First-principles data

compound; case; method; remark; binding energy E_b of the zinc 2p3/2 level with respect to the vacuum level of the surface without adsorbates (calibrated to one measured line) [eV]
hydroxylated (0001) slab of wurtzite ZnO (bridging OH: 5.6 nm⁻²); "surface Zn atom (bonded to H and 3 O; 1.4 Å below the adsorbate-free surface's top heavy atom) beside reacted B2H6 (rearranged), coverage 0.92 per nm²"; r2SCAN ΔSCF on r2SCAN+rVV10 geometries; "its lab check passed, but had no case like this; the slab has an unscreened polarization field; the slab's own field lowers the top's lines by roughly 0.2 eV against the substrate's; its calibration, in a metal, may not carry over; other products may be lower"; 1024.48